Calculated properties

[DLPNO-CCSD(T)/CBS//B3LYP-D4 plus ωB97M-V/SMD solvation] Si-O bond breaking by H2O in the water-solvated SiF3-OSi(OH)3 cluster model of SiO2, associative route in pure H₂O, 2 explicit waters in addition to the reactants (remark: this method missed its lab check): Gibbs energy barrier at 25 °C (largest rise from the reactants or any minimum reached first) = 44.4 kJ/mol, log10 of the Eyring rate per bond in s⁻¹ (25 °C, in pure water) = 5.0
[r²SCAN on r²SCAN+rVV10 geometries] pristine Co(0001), Cl atom (in AlCl2; bonded to Al) of the adsorbed product of the step AlCl3 → AlCl2* + Cl*, adsorbed at a surface density of 1.19 × 10¹⁴ per cm² (remark: the product may have lower forms): Bader charge of Cl (ground state) = -0.80 e, Bader charge of Cl (with the core hole, counting its charge) = -0.05 e, adsorbate's gain of Bader electrons with the core hole (which overstates the charge transfer) = 0.85
[DFT (r2SCAN)] amorphous multicomponent oxide with In, Ga and Zn cations in a mole ratio of 1:2:1, O atom (bonded to 2 In and 2 Ga; 2.86 Å from the defect) at an O vacancy holding one H (charge -1; as H on metal; the missing O was bonded to 1 In and 2 Ga; nearest metals Ga at 1.9 Å, In at 2.0 Å, Ga at 2.5 Å, Zn at 2.7 Å and In at 3.1 Å) (remark: such values missed their lab check; a learned potential made the glass; metals trap two of the electrons, and in HSE06 such forms are almost never as stable as charge +1; includes a lasting rearrangement of the glass): quadrupole coupling C_Q of ¹⁷O = -2.24 MHz, field-gradient asymmetry η = 0.47
[HSE06 on r²SCAN+rVV10 geometries] w-AlN with Ca at 6.25% of the metal sites and charge-balancing vacancies at 2.08% of the N sites, cell relaxed to zero stress, single Al45Ca3N47 SQS, all units switched together via the layered hexagonal phase: theoretical band gap (at the transition state) = 2.2 eV
[PBEsol on r²SCAN+rVV10 geometries] free-standing rock-salt (Fm-3m) GaN(100) slab with 8 cation layers, 2×2 supercell, 3 H2O adsorbed on each surface per 36 Å² cell (remark: not checked against measurements; it may have no barrier to the lower form; only metastable): energy relative to the bulk wurtzite (P63mc) phase and free H2O at 0 K = 716.0 meV per cation
[rev-vdW-DF2] a-InGaZnO4 with 6.9 surface OH sites per nm², band of the antisymmetric Zn-O stretch of O bonded to Al and two Zn (one mode per cell) at the reacting site after the step O-AlCl2* + H2O → O-AlCl(OH)* + HCl (earlier: AlCl3 monomer binds at O-H and loses Cl as HCl), 1.2 nm² supercell (remark: such values missed their lab check in r2SCAN+rVV10; one small patch, and a learned potential made the glass; the product may have lower forms): harmonic wavenumber = 459 cm-1
[r²SCAN+rVV10] Ge(100)-(2×1):H with one H per dimer atom, etch step (*Ge)2Ge(OH)2 + H2O(g) + H2O(g) → (*Ge)Ge(OH)3 + *GeH + H2O(g) (H2O breaking the Ge-Ge back bond, with a second H2O as the proton's relay; once the site has reacted with 1 H2O), 1.28 nm² supercell (remark: its k-points omit Γ, so the gap may be too wide): highest occupied level of the slab (before the step, relative to vacuum) = -4.94 eV, lowest unoccupied level of the slab (before the step, relative to vacuum) = -3.51 eV, highest occupied level of the slab (after the step, with any gaseous product gone, relative to vacuum) = -4.90 eV
[HISS] Cl_i in a-Ga-Zn-O (Ga:Zn = 2:1), where the charge -1 state is a chloride ion with Cl bound to one Zn at 2.31 Å and another at 2.40 Å, Fermi energy at the conduction band edge, relative to half a Cl2 molecule (remark: a learned potential made the glass; not checked against measurements; one site in one model): formation energy (charge -1) = -1.99 eV
[r²SCAN-D4/SMD//B3LYP-D4 with 12 explicit outer waters] the aqueous equilibrium [TiO(H2O)5]²⁺ + C10H16N2O8 ⇌ [Ti(C10H14N2O8)(H2O)2]²⁺ + 4 H2O, ligand, in any protonation state: ethylenediaminetetraacetate (remark: not checked against measurements, and ωB97M-V/SMD's mean absolute error on binding constants is 2.5 log units; a species often fell apart among outer waters): log10 of the equilibrium constant at 25 °C = 7.0
[DFT (r2SCAN)] a-InGaO (In:Ga = 1:5), O atom (of a hydroxyl; neighbours Ga at 1.84 Å (which has 4 O), Ga at 1.89 Å (5 O); H at 1.027 Å; 1.03 Å from the defect) at interstitial H (charge +1; as a hydroxyl; nearest metals Ga at 2.3 Å, Ga at 2.5 Å, In at 2.8 Å, Ga at 2.8 Å and In at 3.3 Å) (remark: not checked against measurements; a learned potential made the glass; includes a lasting rearrangement of the glass; without the cell's charged background, about 0.2 eV higher per unit of positive charge; with the core hole its sign may differ): initial-state O 1s binding-energy shift (relative to its element's mean in the defect-free film) = 0.44 eV, initial-state O 1s binding-energy shift (relative to the same atom without the defect) = -0.14 eV
[RPBE//rev-vdW-DF2] Sc(acac)3 adsorbed on Al/Sc-terminated Al3Sc(111) precovered with 2.5 CH3CH(CH2)CH3 per nm², 2.03 nm² cell, acac: acetylacetonate (remark: a rough estimate, and no saddle): energy to press the molecule through the layer, relative to the gas = 0.68 eV
[transition-state theory on rev-vdW-DF2//r²SCAN+rVV10] diamond(001) (2×1), H-covered apart from the site, reaction H2O(g) → OH* + H* (dissociative adsorption) at the two atoms of one dimer (bare C and bare C), surface cell area 1.01 nm² (remark: r2SCAN+rVV10 missed its lab check on barriers): log10 of the rate of crossing the barrier in s⁻¹ (from the gas at 1 Torr, per free site, 700 °C) = -0.8, log10 of the rate of crossing the barrier in s⁻¹ (from the gas at 1 Torr, per free site, 900 °C) = -0.2, log10 of the rate of crossing the barrier in s⁻¹ (from the gas at 1 Torr, per free site, 1100 °C) = 0.2, log10 of the rate constant of crossing the barrier in s⁻¹ (from the adsorbed state, 700 °C) = 6.4
[r²SCAN+rVV10//rev-vdW-DF2] surface reaction HCOOH(ads) → COOH(ads) + H(ads) on Cp-covered Rh(211) (1.7 Cp nm⁻²), 1.78 nm² surface supercell (remark: not checked against measurements; the search may have missed a lower arrangement of the layer; the slab's lower magnetic state isn't used): reaction energy (each species adsorbed separately) = -0.84 eV
[ωB97X-D3(BJ)] the gas-phase oxidative addition Mo(CH2CHCHCH2)2 + Si2H6 → Mo(CH2CHCHCH2)2(SiH3)2 (remark: a species has a lower, rearranged form; the bond is only partly broken in the product): Hirshfeld charge on the Mo in the product = 0.34 e
[r²SCAN+rVV10] Ti(NMe2)4 adsorbed on fluorinated anatase TiO2(101), with 5.2 terminal F and 5.2 bridging F per nm², not dissociated, surface concentration 0.86E14 cm-2 (remark: not checked against measurements; the gap nearly closes, so it's sensitive to the cell and method): adsorption energy (negative if bound) = -1.67 eV
[DFT (LDA)] polar orthorhombic Hf0.5Zr0.5O2 (space group 29) with a cation-site Sn fraction of 6.25%, uniform cation-plane-crossing switching path through Pbcm (oxygen crosses), (001) film, ε_biax = +2%, one quasirandom Hf15Zr15Sn2O64 cell (remark: not checked against measurements): switching barrier = 145.2 meV per formula unit, energy of the reversed state relative to the start, with the dopants left in place = 0.7 meV per formula unit, spontaneous polarization (half the charge switched along c) = 70.7 μC/cm²
[DFT (r2SCAN)] am-In2O3, O atom (bonded to 4 In; 2.59 Å from the defect) at interstitial H (charge -1; as H on metal; nearest metals In at 1.9 Å, In at 2.0 Å, In at 2.9 Å, In at 3.3 Å and In at 3.4 Å) (remark: such values missed their lab check; a learned potential made the glass; the structure isn't a minimum in HSE06; usually not the lowest form at this charge): quadrupole coupling C_Q of ¹⁷O = 2.57 MHz, field-gradient asymmetry η = 0.35
[rev-vdW-DF2] CH adsorbed on Si-terminated tetragonal WSi2(112) precovered with 4.8 Cl per nm², 1.24 nm² cell: net Bader charge on the adsorbate = -1.68 e, work function change on adsorption = -0.02 eV, highest harmonic wavenumber of the adsorbate = 3013 cm-1
[hybrid DFT (HSE06)] rutile GeO2 (P42/mnm), Al substituting for Ge complexed with N substituting for O (AlGe–NO), charge +1, spin 1/2, about C1 symmetry, nucleus: O with 3 Ge at 1.85 to 1.92 Å, 2.5 Å from the atom with the most spin (remark: this charge is never the stable one): net p spin on the atom (in its PAW sphere) = 0.012 electrons
[r²SCAN on PBEsol geometries] Ru (P63/mmc), randomly placed S atoms on Ru sites, 3.1 defects per 100 lattice sites: density of states at the Fermi level = 0.79 states/(eV atom)
[r²SCAN on HSE06 geometries] α-quartz SiO2 (P3221), Ge substituting for Si complexed with an interstitial Cu atom (Ge_Si–Cu_i), charge +2, spin 1/2, about C1 symmetry, nucleus: O with 2 Si at 1.68 to 1.69 Å and 1 Cu at 1.90 Å, 1.9 Å from the atom with the most spin (remark: in a test radical the isotropic part was over 25% off the all-electron value): isotropic ¹⁷O hyperfine coupling a = -30.8 MHz, axial ¹⁷O hyperfine coupling b (A∥ = a + 2b) = -12.2 MHz
[ωB97M-V/SMD//B3LYP-D4] first intermediate in the aqueous cleavage of the Si-N bond of Si(CH2SiH3)(OH)2-NHSiH3 (a cluster model of SiCN) by F⁻ with NH4⁺, 3 further explicit waters, etchant at 1 mol/L, its parts already together, associative path; at this point: adduct: Si-N Wiberg bond order (bond to the leaving group) = 0.75, intrinsic atomic orbital charge on the central Si = 1.75 e, intrinsic atomic orbital charge on the leaving N = -1.17 e, Si-F Wiberg bond order (new bond) = 0.36
[rev-vdW-DF2] pristine Si(001)(2×1), band of the Ge-H stretch of GeH2 bonded to Ge (mixed with the antisymmetric Ge-H stretch of GeH2 bonded to two Ge; the higher in wavenumber of 2 such; one mode per cell) at the reacting site after the step Ge2H6(g) → Ge2H5* + H* (at the two atoms of one dimer (bare Si and bare Ge)), 2.4 nm² supercell (remark: the product may have lower forms): mean length of the stretching bonds = 1.545 Å
[DFT (r2SCAN)] additional bismuth atom in the amorphous Ta50C25N25 matrix, initially placed in the largest voids and relaxed, averaged over sites (remark: this method missed its lab check; a learned potential made the glass; other atoms move most in some hops; an estimate, as the glass settled further at some sites; single hops understate the barrier to diffusion): solution energy at the easiest hop's saddle (against bulk Bi) = 6.53 eV